First-principles data

formula; system; theory; remark; A_iso(²⁹Si) [MHz]; A_dip(²⁹Si) (A∥ = A_iso + 2A_dip) [MHz]
diamond cubic elemental silicon; substitutional silver dopant, charge -1, spin 1, about C3v symmetry, nucleus: Si with 3 Si at 2.32 to 2.35 Å and 1 Ag at 2.46 Å, 2.46 Å from the atom with the most spin, mean of 3 alike; DD-PBE0 on HSE06 geometries; "the ground state is unsure; the isotropic part lacks core polarization"; -67.5; -15.8